trigonal HgGeS(11-20) (space group P3m1) (7.1 Å slab) was studied in r²SCAN, where its IP equals 5.51 eV.

Within HSE06, orthorhombic Sn<sub>2</sub>Ge<sub>3</sub>C(1 0 0) (space group Imm2) (7.8 Å slab) is found to have an IP of 4.63 eV.

trigonal Cs<sub>2</sub>PbF<sub>6</sub>(11-20) (space group P-3m1) (9.6 Å slab) was studied in PBEsol, where its IP equals 8.21 eV.

A free-standing 2D crystal of orthorhombic CaSn<sub>2</sub>O<sub>3</sub> (space group Pnma) (1 ML) was studied in HSE06+D3, where its IP equals 5.31 eV.